DFT results

Within HSE06 hybrid DFT, URh2Ge2 in I4/mmm is found to have a formation energy of -1.00 eV per atom.
MnIrCoAl in P4/nmm was studied in rVV10, where its formation energy equals -0.40 eV per atom.
Ti3VN2 in Imma was studied in DFT-LDA (remark: doubtful: it includes the strain energy of another functional's geometry), where its formation energy equals -1.68 eV per atom.
Zr2CoNi in Amm2 was studied in DFT (PBEsol), where its formation energy equals -0.43 eV per atom.
Within DFT (PBEsol), Pt5Cu in P-62m is found to have a formation energy of 0.01 eV per atom.
Ti3ZrRu4 in C2/m was studied in MACE-MPA-0 (machine-learned potential), where its formation energy equals -0.69 eV per atom.
KIrF6 in R-3m was studied in DFT-LDA (remark: doubtful: it includes the strain energy of another functional's geometry), where its formation energy equals -2.06 eV per atom.
Within r2SCAN+SOC, VWMoPd in I4mm (remark: doubtful: it includes the strain energy of another functional's geometry) is found to have a formation energy of -0.03 eV per atom.
ZrMo2C2 in Immm was studied in rev-vdW-DF2 (remark: doubtful: it includes the strain energy of another functional's geometry), where its formation energy equals -0.42 eV per atom.
Within r2SCAN+D3(BJ), TaWSn2S8 in P3m1 is found to have a formation energy of -0.63 eV per atom.
Ca2ZnSb2 in C2/m was studied in r2SCAN meta-GGA, where its formation energy equals -0.84 eV per atom.
Within PET-OMat-S (machine-learned potential), MgHg3S2TeSe in Pm is found to have a formation energy of -0.38 eV per atom.
TiTaNi2Al4 in Pmm2 was studied in DFT (PBEsol), where its formation energy equals -0.33 eV per atom.
Within r2SCAN meta-GGA, V6RhGa in Pm-3 is found to have a formation energy of -0.31 eV per atom.
Co3NiAl6 in Amm2 was studied in HSE06 hybrid DFT (remark: doubtful: it includes the strain energy of another functional's geometry), where its formation energy equals -0.51 eV per atom.
Within r2SCAN meta-GGA, Fe4Ni5 in I4/mmm is found to have a formation energy of -0.08 eV per atom.
Fe5Pt6Ni in Cmmm was studied in PET-OMat-S (machine-learned potential), where its formation energy equals -0.23 eV per atom.
HgRhSi2 in P4/nmm was studied in DFT-LDA (remark: doubtful: it includes the strain energy of another functional's geometry), where its formation energy equals -0.20 eV per atom.
Within DFT (PBEsol), NiCo2Ir2ZnGa2 in P4mm is found to have a formation energy of -0.20 eV per atom.
Sr2Mg2SiGa in P2_1/m was studied in DFT (PBEsol), where its formation energy equals -0.38 eV per atom.
Within r2SCAN meta-GGA, Nb4W2Si3Ge in Cm is found to have a formation energy of -0.46 eV per atom.
Within DFT (PBEsol), Hg4ZnTe5 in R-3m is found to have a formation energy of -0.08 eV per atom.
Within rev-vdW-DF2, Hg3ZnS2Se2 in Cmm2 (remark: doubtful: it includes the strain energy of another functional's geometry) is found to have a formation energy of -0.30 eV per atom.
Sr3Al3Ge2TaO14 in P321 was studied in SevenNet-0+D3(BJ) (machine-learned potential), where its formation energy equals -2.85 eV per atom.
Within RPA@PBEsol, VFe2 in I4/mmm (remark: doubtful: it includes the strain energy of another functional's geometry) is found to have a formation energy of -0.14 eV per atom.
MgGa2SnO6 in R3 was studied in DFT-LDA (remark: doubtful: it includes the strain energy of another functional's geometry), where its formation energy equals -2.30 eV per atom.
Within RPA@r2SCAN, Ti2Au2AlGa in P-4m2 is found to have a formation energy of -0.40 eV per atom.
Within r2SCAN meta-GGA, Sc2In3YN6 in P3m1 is found to have a formation energy of -1.03 eV per atom.
Within r2SCAN+rVV10, SnNbMoS6 in P3m1 is found to have a formation energy of -0.80 eV per atom.
ZrTi2Mo in P4/mmm was studied in MS1, where its formation energy equals -0.02 eV per atom.
NiAlGe in F-43m was studied in DFT (PBEsol), where its formation energy equals -0.46 eV per atom.
Within DFT (PBEsol), Ag8Sn in I4/mmm is found to have a formation energy of -0.02 eV per atom.